First-principles data

| compound | system | theory | I 5p character of the added electron's orbital in the dissociated anion [%] | Ge 4p character of the added electron's orbital in the dissociated anion [%] | excess-electron orbital RMS radius, dissociated anion [Å] |
|---|---|---|---|---|---|
| gaseous GeMe3I | name: iodotrimethylgermane | ωB97M-V//ωB97X-D3(BJ) | 90 | 6 | 1.9 |